Ti-decorated (10-12)[1-210] symmetric tilt grain boundary in hcp Ru, Ru-site substitution, solute areal density 2.92 nm⁻² / r²SCAN / shortest Ti-Ru distance: 2.57 Å / Bader charge of the Ti solute: 1.47 e / expansion normal to the boundary, relative to the clean one: 0.04 Å